SnSSe (C2/m, no. 12), two-dimensional crystal, 3 monolayers / PBE+D3(BJ) / ionization energy: 6.08 eV
zincblende CdS, (110)-oriented surface, t_film = 10.3 Å / HSE06@PBE / ionization energy: 6.61 eV [lab value: CdS (phase not stated): ionisation energy = 6.7 eV (single crystal, (110) face, 1x1 surface)]
AlN, (10-10)-oriented surface, t_film = 10.8 Å / rSCAN / ionization energy: 5.93 eV [lab value: AlN (P63mc): ionisation energy = 9.5 eV (air-exposed epitaxial film, unchanged after sputter and anneal, synchrotron ARUPS)]
Sc2O3 (R-3c, no. 167), (0001)-oriented surface, t_film = 4.8 Å / PBE / ionization energy: 3.94 eV